Computed values

When the (11-20) surface of hexagonal diamond Si [P63/mmc] (5.7 Å film, hydrogen-capped) is calculated with LDA, the calculated minimum direct energy gap is 2.253 eV. As measured, bulk Si (Fd-3m) has a smallest direct gap of 3.4 eV (298 K, at Γ).

When neutral V_W in WRuSi [P31m, trigonal] (27-atom host supercell) is calculated with r2SCAN (remark: doubtful: the average over energy may be far from the value at the Fermi level itself, and can even change the other way), the N(E) within ~0.4 eV of E_F is 0.741 states/eV per atom.